Calculated properties

Compound	Space group	Case	Method	Specific surface energy [J m⁻²]
(100) Ni₃Te₂ surface	P2₁/m	slab thickness = 12.2 Å	DFT-PBE	0.23
(101̄0) Ti₃CN₂ surface	P3̄m1	slab thickness = 10.5 Å	SevenNet-0 (machine-learned potential)	2.74